Simulation summary

Task: estimate the DFT (PBEsol) result for L12 Pt3Ni in Pm-3m, #221 (remark: without LO-TO splitting).
Answer: ω_max(Γ) 213 1/cm

Q: What does PET-OMat-S (machine-learned potential) give for AgCuZn2 in I-4m2, #119?
A: The enthalpy of formation is -0.04 eV atom⁻¹.

Task: estimate the DFT (r2SCAN) result for ordered In0.5Al0.5Sb in P-4m2, #115 ((001) plane strained biaxially by -0.8%).
Answer: lowest optical-branch frequency at the BZ center (negative for an imaginary mode) 38.68 1/cm

Task: estimate the MACE-MPA-0 (machine-learned potential) result for Mg2Pb3S5 in R-3m (+1% uniaxial strain along [1-100]).
Answer: atomic volume 23.3 Å³/atom

Q: What does hybrid DFT (HSE06) give for SnCSi in Imm2 (+2.4% biaxial strain in the (001) plane)?
A: The atomic volume is 17.4 Å³/atom.

Task: estimate the r2SCAN+rVV10 result for Al6AsN5 in P31m.
Answer: computed VBM–CBM gap 3.46 eV

Q: What does DFT (r2SCAN) give for Cs2HgTe in Fm-3m, #225?
A: The computed direct band gap is 2.309 eV.

Q: What does hybrid DFT (HSE06) give for Mg2ZnAs2 in P3m1 (-0.75% biaxial strain in the (0001) plane)?
A: The computed direct band gap is 1.605 eV.

Task: estimate the TASK result for YSc4InN6 in P3m1, #156.
Answer: harmonic mean of the directional hole effective masses 0.588 m_e

Task: estimate the hybrid DFT (HSE06) result for ordered In0.5Ga0.25Al0.25Sb0.25P0.75 in P1, #1 (remark: doubtful: it includes the strain energy of another functional's geometry).
Answer: alloy formation enthalpy from the I-4 parent compounds In2GaAlP4 and In2GaAlSb4 36.73 meV per atom

Q: What does hybrid DFT (HSE06) give for Zr2Zn3Ga in Pmm2, #25?
A: The electronic DOS in a window of about ±0.2 eV centered on the Fermi energy is 0.351 states/eV per atom.

Q: What does DFT (r2SCAN) give for CrSnO2 in P63/mmc, #194 ((11-20) plane strained biaxially by +0.75%)?
A: The atomic volume is 13.4 Å³/atom.